Computed values

* bare Al(111), ordered monolayer of the phosphonic acid C11H26NO3P (R-PO(OH)2 → RPO3H* + ½ H2, R = 11-aminoundecyl): BEEF-vdW on rev-vdW-DF2 geometries (remark: this kind of calculation missed its lab check) grafting density σ with minimum energy per molecule (σ = 3.63, 4.15 or 4.84) 3.63 molecules/nm²
* bare Au(111) substrate, ordered monolayer of the amine C8H19N (R-NH2 → RNH2*, R = octyl): rev-vdW-DF2 (remark: this kind of calculation missed its lab check; without the herringbone reconstruction; at one density or more, not every molecule is bonded to the surface) grafting density σ with minimum energy per molecule (σ = 3.92, 4.58 or 5.49) 5.49 molecules/nm²
* bare Ni(111) substrate, ordered monolayer of the alkyne C14H26 (R-C≡CH → RCC* + ½ H2, R = dodecyl): optB88-vdW on rev-vdW-DF2 geometries (remark: this kind of calculation missed its lab check) grafting density σ with minimum energy per molecule (σ = 3.85, 4.81 or 5.5) 3.85 molecules/nm²
* unfunctionalized GaN(10-10), ordered monolayer of the amine C6H7N (R-NH2 → RNH2*, R = phenyl): optB88-vdW on rev-vdW-DF2 geometries (remark: this kind of calculation missed its lab check; at one density or more, protons moved, so the layer isn't quite the equation's product) grafting density σ with minimum energy per molecule (σ = 2.43, 3.04 or 4.06) 3.04 molecules/nm²
* unfunctionalized AlN(10-10), ordered monolayer of the carboxylic acid C12H24O3 (R-COOH → RCOO* + H*, R = 11-hydroxyundecyl, H* on a surface anion): r2SCAN+rVV10 on rev-vdW-DF2 geometries (remark: this kind of calculation missed its lab check) grafting density σ with minimum energy per molecule (σ = 2.59, 3.24 or 4.32) 3.24 molecules/nm²
* unfunctionalized MgO(100), ordered monolayer of the thiol C6H6S (R-SH → RS* + H*, R = phenyl, H* on a surface anion): r2SCAN+rVV10 on rev-vdW-DF2 geometries (remark: this kind of calculation missed its lab check; at one density or more, protons moved, so the layer isn't quite the equation's product) grafting density σ with minimum energy per molecule (σ = 3.25, 3.79 or 4.55) 3.25 molecules/nm²
* bare Ru(0001) substrate, ordered monolayer of the carboxylic acid C7H5F9O2 (R-COOH → RCOO* + ½ H2, R = 1H,1H,2H,2H-perfluorohexyl): optB88-vdW on rev-vdW-DF2 geometries (remark: this kind of calculation missed its lab check) grafting density σ with minimum energy per molecule (σ = 2.27, 2.65 or 3.17) 3.17 molecules/nm²
* unpassivated (10-10) face of wurtzite ZnO, ordered monolayer of the phosphonic acid C12H11O3P (R-PO(OH)2 → RPO3H* + H*, R = biphenyl-4-yl, H* on a surface anion): optB88-vdW on rev-vdW-DF2 geometries (remark: this kind of calculation missed its lab check; at one density or more, protons moved, so the layer isn't quite the equation's product) grafting density σ with minimum energy per molecule (σ = 2.39, 2.98 or 3.98) 2.98 molecules/nm²
* Ge(111) with every atop Ge site capped by one H atom, ordered monolayer of the alkene C8H8 (Ge-H* + R-CH=CH2 → Ge-CH2CH2R*, R = phenyl): rev-vdW-DF2 (remark: this kind of calculation missed its lab check) packing density with the lower energy per molecule (3.61 vs. 4.81) 3.61 molecules/nm²
* unfunctionalized TiN(100), ordered monolayer of the alcohol C18H38O (R-OH → RO* + ½ H2, R = octadecyl): r2SCAN+rVV10 on rev-vdW-DF2 geometries (remark: this kind of calculation missed its lab check) grafting density σ with minimum energy per molecule (σ = 3.2, 3.74 or 4.48) 3.74 molecules/nm²
* bare rutile SnO2(110), ordered monolayer of the carboxylic acid C19H38O2 (R-COOH → RCOO* + H*, R = octadecyl, H* on a surface anion): r2SCAN+rVV10 on rev-vdW-DF2 geometries (remark: this kind of calculation missed its lab check; sensitive to the slab's thickness; at one density or more, not every molecule is bonded to the surface; at one density or more, protons moved, so the layer isn't quite the equation's product) grafting density σ with minimum energy per molecule (σ = 2.33, 3.11 or 4.66) 2.33 molecules/nm²
* clean β-Mo2N-structure W2N(001), tetragonal phase, ordered monolayer of the thiol C10H5F17S (R-SH → RS* + ½ H2, R = 1H,1H,2H,2H-perfluorodecyl): optB88-vdW on rev-vdW-DF2 geometries (remark: this kind of calculation missed its lab check) grafting density σ with minimum energy per molecule (σ = 2.18, 2.73 or 3.64) 3.64 molecules/nm²
* uncoated beta-Ga2O3(010), ordered monolayer of the amine C4H11N (R-NH2 → RNH2*, R = butyl): optB88-vdW on rev-vdW-DF2 geometries (remark: this kind of calculation missed its lab check; at one density or more, includes a rearrangement of the surface) grafting density σ with minimum energy per molecule (σ = 1.46, 2.91 or 4.37) 1.46 molecules/nm²
* bare Re(0001) substrate, ordered monolayer of the thiol C18H38S (R-SH → RS* + ½ H2, R = octadecyl): BEEF-vdW on rev-vdW-DF2 geometries (remark: this kind of calculation missed its lab check) grafting density σ with minimum energy per molecule (σ = 3.81, 4.36 or 5.08) 3.81 molecules/nm²
* clean monoclinic ZrO2(-111), ordered monolayer of the thiol C11H22S (R-SH → RS* + H*, R = undec-10-enyl, H* on a surface anion): r2SCAN+rVV10 on rev-vdW-DF2 geometries (remark: this kind of calculation missed its lab check; at one density or more, protons moved, so the layer isn't quite the equation's product) packing density with the lower energy per molecule (2.25 vs. 4.51) 2.25 molecules/nm²
* bare TiC(100), ordered monolayer of the amine C4H11N (R-NH2 → RNH2*, R = butyl): rev-vdW-DF2 (remark: this kind of calculation missed its lab check) grafting density σ with minimum energy per molecule (σ = 3.57, 4.29 or 5.36) 3.57 molecules/nm²
* bare α-Al2O3(1-102), ordered monolayer of the carboxylic acid C7H6O2 (R-COOH → RCOO* + H*, R = phenyl, H* on a surface anion): rev-vdW-DF2 (remark: this kind of calculation missed its lab check) packing density with the lower energy per molecule (2.74 vs. 4.11) 4.11 molecules/nm²
* bare Ti(0001) substrate, ordered monolayer of the carboxylic acid C9H18O2 (R-COOH → RCOO* + ½ H2, R = octyl): BEEF-vdW on rev-vdW-DF2 geometries (remark: this kind of calculation missed its lab check; r2SCAN+rVV10's magnetism here may be an artefact; at one density or more, a carboxylate has bent over, and binds through its carbon too; at one density or more, without spin, though the layer may be magnetic) grafting density σ with minimum energy per molecule (σ = 3.85, 4.49 or 5.39) 3.85 molecules/nm²
* pristine Ta-terminated θ-TaN (0001) surface, ordered monolayer of the thiol C18H38S (R-SH → RS* + ½ H2, R = octadecyl): rev-vdW-DF2 (remark: this kind of calculation missed its lab check) grafting density σ with minimum energy per molecule (σ = 3.84, 4.48 or 5.38) 3.84 molecules/nm²
* bare W(110) substrate, ordered monolayer of the carboxylic acid C8H8O2 (R-COOH → RCOO* + ½ H2, R = benzyl): BEEF-vdW on rev-vdW-DF2 geometries (remark: this kind of calculation missed its lab check; at one density or more, a carboxylate has bent over, and binds through its carbon too) grafting density σ with minimum energy per molecule (σ = 3.54, 4.04 or 4.72) 3.54 molecules/nm²
* hydroxyl-terminated monoclinic HfO2(-111) (2.3 terminal + 2.3 bridging OH per nm²), ordered monolayer of the silanetriol C8H20O3Si (O-H* + R-Si(OH)3 → O-Si(OH)2R* + H2O, R = octyl): optB88-vdW on rev-vdW-DF2 geometries (remark: this kind of calculation missed its lab check; the silanes aren't cross-linked; at one density or more, protons moved, so the layer isn't quite the equation's product; at one density or more, includes a rearrangement of the surface) packing density with the lower energy per molecule (2.29 vs. 4.58) 2.29 molecules/nm²
* unfunctionalized RuAl(110), ordered monolayer of the phosphonic acid C7H9O3P (R-PO(OH)2 → RPO3H* + ½ H2, R = benzyl): r2SCAN+rVV10 on rev-vdW-DF2 geometries (remark: this kind of calculation missed its lab check; r2SCAN+rVV10's magnetism here may be an artefact) packing density with the lower energy per molecule (3.19 vs. 3.99) 3.19 molecules/nm²
* bare monoclinic WO3(001), ordered monolayer of the carboxylic acid C12H25NO2 (R-COOH → RCOO* + H*, R = 11-aminoundecyl, H* on a surface anion): optB88-vdW on rev-vdW-DF2 geometries (remark: this kind of calculation missed its lab check; at one density or more, protons moved, so the layer isn't quite the equation's product) packing density with the lower energy per molecule (1.84 vs. 3.69) 3.69 molecules/nm²
* bare La2O3(0001) in its hexagonal polymorph, ordered monolayer of the alcohol C10H5F17O (R-OH → RO* + H*, R = 1H,1H,2H,2H-perfluorodecyl, H* on a surface anion): r2SCAN+rVV10 on rev-vdW-DF2 geometries (remark: this kind of calculation missed its lab check; at one density or more, includes a rearrangement of the surface) grafting density σ with minimum energy per molecule (σ = 2.49, 2.99 or 3.74) 3.74 molecules/nm²
* bare Pt(111) substrate, ordered monolayer of the alcohol C4H10O (R-OH → RO* + ½ H2, R = butyl): BEEF-vdW on rev-vdW-DF2 geometries (remark: this kind of calculation missed its lab check) grafting density σ with minimum energy per molecule (σ = 3.75, 4.28 or 5) 3.75 molecules/nm²
* clean rutile TiO2(110), ordered monolayer of the thiol C11H22S (R-SH → RS* + H*, R = undec-10-enyl, H* on a surface anion): optB88-vdW on rev-vdW-DF2 geometries (remark: this kind of calculation missed its lab check; sensitive to the slab's thickness; at one density or more, not every molecule is bonded to the surface; at one density or more, protons moved, so the layer isn't quite the equation's product) grafting density σ with minimum energy per molecule (σ = 2.61, 3.49 or 5.23) 2.61 molecules/nm²
* unfunctionalized NiAl(110), ordered monolayer of the carboxylic acid C7H5F9O2 (R-COOH → RCOO* + ½ H2, R = 1H,1H,2H,2H-perfluorohexyl): r2SCAN+rVV10 on rev-vdW-DF2 geometries (remark: this kind of calculation missed its lab check) grafting density σ with minimum energy per molecule (σ = 2.47, 2.89 or 3.46) 2.89 molecules/nm²
* bare WC(0001), ending in W, ordered monolayer of the thiol C18H38S (R-SH → RS* + ½ H2, R = octadecyl): rev-vdW-DF2 (remark: this kind of calculation missed its lab check) grafting density σ with minimum energy per molecule (σ = 3.9, 4.55 or 5.47) 3.90 molecules/nm²
* bare Rh(111) substrate, ordered monolayer of the amine C10H6F17N (R-NH2 → RNH2*, R = 1H,1H,2H,2H-perfluorodecyl): rev-vdW-DF2 (remark: this kind of calculation missed its lab check) grafting density σ with minimum energy per molecule (σ = 2.3, 2.68 or 3.22) 2.68 molecules/nm²
* bare Ag(111) substrate, ordered monolayer of the alkyne C10H18 (R-C≡CH → RCC* + ½ H2, R = octyl): rev-vdW-DF2 (remark: this kind of calculation missed its lab check) grafting density σ with minimum energy per molecule (σ = 3.97, 4.63 or 5.56) 5.56 molecules/nm²
* clean rutile GeO2(110), ordered monolayer of the amine C18H39N (R-NH2 → RNH2*, R = octadecyl): rev-vdW-DF2 (remark: this kind of calculation missed its lab check; sensitive to the slab's thickness; at one density or more, not every molecule is bonded to the surface) grafting density σ with minimum energy per molecule (σ = 2.8, 3.74 or 4.2) 2.80 molecules/nm²
* bare Ta(110) substrate, ordered monolayer of the phosphonic acid C6H2F5O3P (R-PO(OH)2 → RPO3H* + ½ H2, R = pentafluorophenyl): optB88-vdW on rev-vdW-DF2 geometries (remark: this kind of calculation missed its lab check) grafting density σ with minimum energy per molecule (σ = 3.26, 3.72 or 4.35) 3.26 molecules/nm²